{"formula": "rhombohedral OsEu₆O₁₂", "sg": "R3̄, no. 148", "case": "151Eu Mössbauer spectrum", "xc": "r2SCAN", "Eu Mössbauer isomer shift with respect to EuF₃ [mm/s]": 0.8}